DFT-r2SCAN run on Mg at the Σ3 (111)[11̄0] symmetric tilt grain boundary in bcc W, substitutional at W site, 5.75 solute atoms/nm² finished: shortest magnesium-tungsten distance = 2.89 Å, net Bader charge of the Mg solute atom = 1.58 e, increase in normal expansion over the pure, solute-free grain boundary = -0.04 Å